Crystal  Space group  Method  Formation energy per atom [eV per atom]
TaCl3Br  C2/m  DFT-LDA  -1.61